When Pb3In2O5F2 (I4/mmm) is calculated with GGA-PBEsol, the m_h* (harmonic average over directions) is 0.762 m0. When Ga3AlO6 (R3) is calculated with GGA-PBE, the m_h* (harmonic average over directions) is 1.545 m0.